Calculated properties

V$_{3}$Cr$_{2}$Al$_{2}$ [R$\bar{3}$m], neutral antisite Al on the vanadium sublattice (Al$_{\mathrm{V}}$) (next to 6 Al, 4 Cr and 4 V), supercell size: 28 atoms, reference: pure elements / DFT-PBEsol / defect formation enthalpy ΔH$_{f}$: -0.12 eV